{"formula": "CaZn2P2", "sg": "P-3m1", "xc": "r²SCAN", "high-frequency relative permittivity": 9.65, "lowest optical phonon frequency ω_opt(Γ) [cm^-1]": 92, "highest Γ-point phonon frequency including LO–TO splitting [cm^-1]": 342, "mean wavenumber of the polar vibrational modes [cm^-1]": 234}
{"formula": "SnIBr (tin(II) bromide iodide)", "sg": "P21/c", "xc": "r²SCAN", "high-frequency relative permittivity": 5.83}
{"formula": "NaBBr4", "sg": "I-42m", "xc": "r²SCAN", "high-frequency relative permittivity": 3.05}
{"formula": "IIrS", "sg": "F-43m", "xc": "r²SCAN", "high-frequency relative permittivity": 8.42, "lowest optical phonon frequency ω_opt(Γ) [cm^-1]": 70, "highest Γ-point phonon frequency including LO–TO splitting [cm^-1]": 378, "Pekar factor 1/ε_∞ − 1/ε_0": 0.0065}
{"formula": "BiF5 (bismuth pentafluoride)", "sg": "I4/m", "xc": "r²SCAN", "high-frequency relative permittivity": 2.61}
{"formula": "GeO5S", "sg": "C2/c", "xc": "r²SCAN", "high-frequency relative permittivity": 3.06}
{"formula": "ZrBr4 (zirconium tetrabromide)", "sg": "I4/mmm", "xc": "r²SCAN", "high-frequency relative permittivity": 4.79}
{"formula": "Ac3AlS6", "sg": "Cmc21", "xc": "r²SCAN", "high-frequency relative permittivity": 4.94, "lowest optical phonon frequency ω_opt(Γ) [cm^-1]": 49, "highest Γ-point phonon frequency including LO–TO splitting [cm^-1]": 454, "mean wavenumber of the polar vibrational modes [cm^-1]": 144}